First-principles data

intermetallic Ca4Pt3Cu in Pmm2, #25 by DFT-r2SCAN → D(EF) 0.27 per eV per atom
zirconium zinc silicide (ZrZnSi) in P-6m2, #187 by DFT-r2SCAN → reflectance at 450 nm 49 %, reflectance at 550 nm 49 %, reflectance at 633 nm 50 %, reflectance at 650 nm 50 %